First-principles data

Calculations on the hafnium disilicide/InGaAs$_{2}$(001) metal-semiconductor junction with r2SCAN with HSE06 band edges (remark: this method failed a lab check: a barrier's change between two contacts on one III–V crystal; this method failed a lab check: a barrier's change between two nitrides or other such compounds on Si or Ge) yield a Φ$_{Bn}$ of -0.153 eV and a Φ$_{Bp}$ of 0.672 eV.

With r2SCAN+rVV10, we obtain for Fd-3m HfMo2(100) on C2221 Y3TaO7(010) a minimum distance across the interface d$_{min}$ of 2.02 Å and an interfacial dipole of 1.27 eV.

With r2SCAN+rVV10 with HSE06 band edges, we obtain for the cubic ScPt$_{3}$(100)/rhombohedral RbDyS$_{2}$(10$\bar{1}$1) interface (remark: this method failed a lab check: a barrier's change between two metals on one substrate; 4f levels left out) a Φ$_{Bn}$ of 1.17 eV and a Φ$_{Bp}$ of 1.97 eV.

Calculations on rhombohedral zinc metatitanate (0001)/cubic silicon(111) with r2SCAN+rVV10 yield a minimum distance across the interface d$_{min}$ of 1.73 Å.

With r2SCAN+rVV10 with HSE06 band edges, we obtain for a film of rhombohedral RbLuSe$_{2}$(10$\bar{1}$4) on rhombohedral alumina(0001), lattice match 2 a valence-band offset (RbLuSe$_{2}$ minus Al$_{2}$O$_{3}$) of 2.42 eV and a conduction-band offset (RbLuSe$_{2}$ minus Al$_{2}$O$_{3}$) of -3.12 eV.

With r2SCAN+rVV10, we obtain for P-6m2 MoP(10-10) on Pnma CaSc2O4(100), fit 4 a minimum distance across the interface d$_{min}$ of 1.71 Å and an interfacial dipole of 3.13 eV.

With r2SCAN+rVV10 with HSE06 band edges, we obtain for P21/c XeF4(10-2) on P-4m2 AlInAs2(112) [zincblende (110)] a valence-band offset (XeF$_{4}$ minus AlInAs$_{2}$) of -2.99 eV and a conduction-band offset (XeF$_{4}$ minus AlInAs$_{2}$) of 0.259 eV.

With r2SCAN+rVV10, we obtain for a copper(111)/boron oxide (01$\bar{1}$1) stack an interlayer distance at the interface of 2.36 Å.

Calculations on marcasite-type copper diselenide (101)/tetragonal InGaAs$_{2}$(100) [zincblende (110)], lattice match 2 with r2SCAN+rVV10 (remark: this method failed a lab check: work of separation) yield an interfacial work of separation of 0.567 J m⁻².

With r2SCAN+rVV10 with HSE06 band edges, we obtain for a film of tetragonal Cs$_{2}$HgO$_{2}$(001) on cubic scandium nitride (100) a valence-band offset (Cs$_{2}$HgO$_{2}$ minus ScN) of -2.78 eV and a conduction-band offset (Cs$_{2}$HgO$_{2}$ minus ScN) of -0.292 eV.

Calculations on a vertical WSSe/In2Se3-tet heterostructure of monolayers with HSE06 with r2SCAN's spin-orbit shift yield a calculated band gap E$_{g}$ of In$_{2}$Se$_{3}$-tet of 1.50 eV and a calculated band gap E$_{g}$ of WSSe of 1.90 eV.

Calculations on Ag(001) on ZnTiO3(10−14) (ilmenite structure) with r2SCAN+rVV10 (remark: this method failed a lab check: a work of adhesion's change between two substrates) yield an interfacial work of separation of 0.810 J m⁻², a metal–substrate work of adhesion W$_{a}$ (not exceeding 2σ_metal) of 0.809 J m⁻² and a contact angle θ of 112 °.

Calculations on the cubic vanadium dihydride (111)/trigonal SrGeTeO$_{6}$(0001) interface with r2SCAN+rVV10 with HSE06 band edges (remark: this method failed a lab check: a barrier's change between two metals on one substrate) yield a Φ$_{Bn}$ of 3.85 eV and a Φ$_{Bp}$ of 1.40 eV.

Calculations on In0.1875Al0.25Ga0.5625As0.3125Sb0.6875/In0.1875Al0.5Ga0.3125As0.3125Sb0.6875 on GaAs0.25Sb0.75(001) with HSE06 + spin-orbit coupling yield a valence-band offset (In$_{0.1875}$Al$_{0.25}$Ga$_{0.5625}$As$_{0.3125}$Sb$_{0.6875}$ minus In$_{0.1875}$Al$_{0.5}$Ga$_{0.3125}$As$_{0.3125}$Sb$_{0.6875}$) of 0.134 eV and a calculated band gap E$_{g}$ of In$_{0.1875}$Al$_{0.25}$Ga$_{0.5625}$As$_{0.3125}$Sb$_{0.6875}$ of 0.755 eV.

With derived from HSE06 and from an estimate of the branch point (r2SCAN+rVV10), we obtain for Cd2AsBr (I-42d) a shifted CNL position E$_{CNL}$ − E$_{V}$ of 1.165 eV.

With r2SCAN+rVV10, we obtain for Pm-3m NdB6(111) on Fm-3m TiC(100) an interfacial work of separation of 1.85 J m⁻², a minimum distance across the interface d$_{min}$ of 1.65 Å and a ΔΦ (NdB$_{6}$ relative to TiC) of -0.645 eV.

Calculations on tetragonal magnesium hydride (110)/tetragonal copper indium diselenide (101) with r2SCAN+rVV10 yield an interfacial work of separation of 0.800 J m⁻², a minimum distance across the interface d$_{min}$ of 1.65 Å and an interfacial dipole of -0.563 eV.

With r²SCAN, we obtain for GaBe$_{2}$CuS$_{4}$ (101) (I$\bar{4}$, tetragonal) a surface energy per unit area of 0.9 J m⁻².

Calculations on Fm-3m NaBr(100) on F-43m GaSb(100), fit 2 with r2SCAN+rVV10 yield an interfacial work of separation of 0.362 J m⁻², a minimum distance across the interface d$_{min}$ of 3.16 Å and an interfacial dipole of -0.924 eV.

With r2SCAN+rVV10 with HSE06 band edges, we obtain for a film of wolframite indium niobate (010) on tetragonal silver indium sulfide (101) a valence-band offset (InNbO$_{4}$ minus AgInS$_{2}$) of -1.98 eV and a conduction-band offset (InNbO$_{4}$ minus AgInS$_{2}$) of 1.44 eV.

With r2SCAN+rVV10, we obtain for tetragonal tin dioxide (110)/hexagonal scandium oxysulfide (0001) an interfacial work of separation of 0.754 J m⁻², a minimum distance across the interface d$_{min}$ of 2.21 Å and an interfacial dipole of 0.489 eV.

Calculations on BiGa$_{2}$La$_{5}$ (I4/mcm, tetragonal) with r²SCAN yield a net magnetic moment μ of 0.1 μB per atom.

Calculations on a rhodium(111)/strontium molybdate (112) stack with r2SCAN+rVV10 yield an interlayer distance at the interface of 1.58 Å.

With r2SCAN+rVV10, we obtain for MgI2 on HfNCl an interlayer binding energy of 10.5 meV/Å², a van der Waals gap of 3.55 Å and an interfacial dipole of 0.0349 eV.